niobium trialuminide (I4/mmm, #139), V_Nb–P complex by r²SCAN (remark: not checked against measurements) → log10 of the vacancies per host atom needed to trap half of the P (100 °C) -50.7, log10 of the vacancies per host atom needed to trap half of the P (400 °C) -28.2, log10 of the vacancies per host atom needed to trap half of the P (800 °C) -17.8
amorphous HfO2 on amorphous In2O3, In atom (bonded to 6 O at 2.09 to 2.21 Å; 3.2 Å from the defect's centre; 2.2 Å into the amorphous In2O3 from the interface) at an In vacancy with added 3 H (charge +2; 3.5 Å into the amorphous In2O3 from the interface) in a stack by PBEsol ΔSCF on HSE06 geometries (remark: atoms' shifts narrowly missed their lab check; one small model of the interface; includes a wider rearrangement of the stack) → core-level In 3d binding-energy shift (relative to the same atom without the defect) 0.35 eV, initial-state part of the In 3d shift (relative to the same atom without the defect) 0.27 eV, final-state (screening) part of the In 3d shift (relative to the same atom without the defect) 0.08 eV
tantalum carbide (Fm-3m, #225), Sn atom occupying a C lattice site by r²SCAN → Bader charge of Sn -0.71 e, magnetic moment of Sn 0 μB, relaxation volume 19.7 Å³, shortest Sn-Ta distance 2.52 Å, shortest Sn-C distance 3.17 Å
cubic Sc2O3 (Ia-3), Al on Sc's site next to Zr on Sc's site, in its lowest form at each charge by DD-r²SCAN (remark: not checked against measurements) → relaxation volume (charge -1, Fermi level at the valence band top) -2.6 Å³, relaxation volume (charge -1, Fermi level at the conduction band bottom) -3.9 Å³, slope of the formation energy with tensile biaxial strain in the (001) plane (charge -1, Fermi level at the valence band top, minimum over orientations) 27 meV/%, slope of the formation energy with tensile biaxial strain in the (001) plane (charge -1, Fermi level at the valence band top, maximum over orientations) 44 meV/%, slope of the formation energy with tensile strain under uniaxial stress along [110] (charge -1, Fermi level at the valence band top, minimum over orientations) -15 meV/%, slope of the formation energy with tensile strain under uniaxial stress along [110] (charge -1, Fermi level at the valence band top, maximum over orientations) 35 meV/%
the reactant complex of the gas-phase oxidative addition MoBr4 + CH3OH → MoH(CH3O)Br4, triplet by ωB97X-D3(BJ) → entropy at 298 K and 1 bar relative to the separated reactants -143.7 J/(mol K), total Hirshfeld charge on the first reactant's atoms -0.18 e, net spin population on the first reactant's atoms 1.96
gaseous B(OiPr)3, name: triisopropoxyborane by binary-encounter-Bethe (BEB) theory on G0W0 levels//ωB97X-D3(BJ) (remark: not checked against measurements) → total electron-impact ionization cross section at 12 eV 0.432 Å², total electron-impact ionization cross section at 15 eV 3.09 Å², total electron-impact ionization cross section at 20 eV 10.2 Å², total electron-impact ionization cross section at 30 eV 21.1 Å², total electron-impact ionization cross section at 50 eV 30.4 Å², total electron-impact ionization cross section at 70 eV 32.7 Å²
the reaction Pt(CH3)2(CO)2* → Pt(CH3)2(CO)* + CO* on Si-terminated PtSi(011) (axes b < a < c) precovered with 3.8 N(CH3)2 per nm², 1.58 nm² cell by harmonic transition-state theory on RPBE//rev-vdW-DF2 (remark: may be too fast, as any rise to the separated fragments isn't counted; the reactant is unbound in this method, so this means little) → log10 of the forward rate constant in s⁻¹ (200 °C) 8.6, log10 of the forward rate constant in s⁻¹ (300 °C) 9.5, log10 of the forward rate constant in s⁻¹ (400 °C) 10.2
β-Si3N4(0001) with 6.0 NH2/nm² and 6.0 NH/nm², band of the Si-N stretch of NH2 bonded to Hf and Si (mixed with the motion of the slab's own bonds; 5 modes per cell) at the reacting site before the step N-HfCl3* + N2H4 → N-HfCl2(NHNH2)* + HCl (earlier: HfCl4 binds at N-H and loses Cl as HCl), cell area 1.5 nm² by GGA-PBEsol (remark: not checked against measurements) → infrared intensity (per cell, field normal to the surface) 70 km/mol